First-principles data

HfO2 (space group Pca21), at 9 GPa by vdW-DF-cx (remark: doubtful: it includes the strain energy of another functional's geometry) => enthalpy relative to the fluorite phase -29.71 meV per atom
PbCl2-type calcium difluoride, at a pressure of 2.5 GPa by PET-OMat-S (machine-learned potential) => enthalpy relative to the fluorite phase 34.97 meV per atom